First-principles data

KLuS2 (R-3m), -3% biaxial strain in the (10-10) plane | r²SCAN | perpendicular strain ε⊥ along the (10-10) normal: 1.752 %